Computed values

decomposition of surface-bound SiHF3 to surface-bound SiHF2 and fluorine adatom on Rh(100)
functional: r²SCAN+rVV10//rev-vdW-DF2
remark: the same calculation in rev-vdW-DF2 missed its lab check; it probably has a faster way to split; DFT didn't follow the whole path
activation barrier relative to the adsorbed reactant: 0.63 eV
E_TS − E(gas-phase reactant): 0.29 eV

formation of ring-opened SiHOC(CF3)(CHC(CF3)(O))* from cyclo[C(CF3)CHC(CF3)OSiHO]* on Ir(111)
functional: r²SCAN+rVV10//rev-vdW-DF2
remark: the same calculation in rev-vdW-DF2 missed its lab check
activation barrier relative to the adsorbed reactant: 0.74 eV